According to r2SCAN, BaHf₄N₆ (Cmcm, #63) has a me* (DOS) of 1.0 m0, an effective conduction band density of states (300 K) of 2.5e+19 per cm³, an energy separation to the next conduction band of 0.00 eV, a hole eff. mass of 1.5 m0, an effective hole mass for density of states calculations of 2.6 m0 and an effective density of states in the valence band at 300 K of 1e+20 per cm³. At the r2SCAN level, K₂C₃O₅N₄ (P2₁/c, #14) shows a me* (DOS) of 9.4 m0, an effective conduction band density of states (300 K) of 7.2e+20 per cm³, an energy separation to the next conduction band of 0.00 eV, a hole eff. mass of 4.2 m0, an effective hole mass for density of states calculations of 7.3 m0 and an effective density of states in the valence band at 300 K of 4.9e+20 per cm³.